compound	space group	method	result
Ca2Ir4InSn3	P-4m2	r2SCAN	reflectance (450 nm) 50 %; reflectance (550 nm) 57 %; reflectance (633 nm) 57 %; reflectance (650 nm) 58 %
NaGa(TeO3)2	Pbca	r2SCAN shifted to the HSE06 gap	onset of direct absorption at 1 per μm 4.55 eV; calculated onset above band gap 0.19 eV; onset of direct absorption at 10 per μm 4.80 eV; direct absorption at 589 nm 0.00 per μm; efficiency of an ideal solar cell 0.5 μm thick by direct absorption 0.0 %
MgFe2Cl8	C2/m	r2SCAN+U+rVV10	nearest neighbours (Fe–Cl) 2.15 Å; nearest neighbours (Mg–Cl) 2.50 Å
C14H15NO2S2	P21	r2SCAN+rVV10	mean Bader basin volume (C) 11.3 Å³; mean Bader basin volume (H) 6.5 Å³; mean Bader basin volume (O) 18.5 Å³; mean Bader basin volume (N) 16.2 Å³; mean Bader basin volume (S) 12.2 Å³